formula	space group	theory	result
Mo2Fe3Co intermetallic	P63/mmc	DFT (r2SCAN)	interband imaginary permittivity ε″ at 3 eV 22; interband imaginary permittivity ε″ at 5 eV 9.3
YbBe13 intermetallic	Fm-3c	DFT (r2SCAN)	C11 308 GPa; C12 5.7 GPa; C44 116 GPa
ordered Y3AsTe0.5S1.5	C2/m	DFT (r2SCAN)	C44 84.3 GPa; C55 44.3 GPa; C66 39.9 GPa; C15 19.6 GPa; C25 -11.9 GPa; C35 -10.4 GPa
sodium radium americium oxide (NaRa2AmO6)	Fm-3m	r²SCAN + SOC	VB spin splitting 0.00 meV; spin-splitting coefficient α_VB 0.00 eV Å; energy separation of the spin-split conduction bands 0.00 meV; linear spin-splitting coefficient of the conduction band 0.00 eV Å
Ba2CdGa7 intermetallic	P-4m2	DFT (r2SCAN)	density of electronic states at ε_F 0.31 per eV per atom
HfMn2Al5 intermetallic	I4/mmm	DFT (r2SCAN)	plasma frequency ω_p 3.20 eV; Fermi velocity v_F (rms) 4.26 ×10⁵ m/s; ρ_0 × λ 22.5 ×10⁻¹⁶ Ω m²; minimum plasma energy ħω_p 2.22 eV; largest principal plasma frequency 3.59 eV; figure of merit ρλ along the optimal transport axis 18.6 ×10⁻¹⁶ Ω m²
lambda-WFe2	-	DFT (r2SCAN)	shear modulus G 120 GPa; tensile modulus 306 GPa; Poisson coefficient 0.28; crystallographic density D_x 12.7 g/cm3; bulk modulus (K) 229 GPa; elastic anisotropy (universal index) 0.04
NiPt2Ag intermetallic	P4/mmm	DFT (r2SCAN)	modulus of the Ni atomic spin moment with SO coupling 1.07 μB; modulus of the Pt atomic spin moment with SO coupling 0.28 μB; total spin magnetic moment with spin-orbit coupling 1.55 μB per formula unit
Li3Ce2NpS6	C2/m	DFT (r2SCAN)	average electron effective mass 0.73 m0
Y4Pd12P	Im-3m	DFT (r2SCAN)	Y 4d contribution to N(E_F) in states per eV per Y atom 0.15; Pd 4d contribution to N(E_F) in states per eV per Pd atom 0.11; P 3p contribution to N(E_F) in states per eV per P atom 0.45
Pd4Pt3In intermetallic	C2/m	DFT (r2SCAN)	reflectivity at 450 nm 61 %; reflectivity at 550 nm 66 %; reflectivity at 633 nm 69 %; reflectivity at 650 nm 69 %
Ca6RuGa2	P-62m	DFT (r2SCAN)	⟨V_Bader⟩(Ca) 17.1 Å^3; ⟨V_Bader⟩(Ru) 49.4 Å^3; ⟨V_Bader⟩(Ga) 49.7 Å^3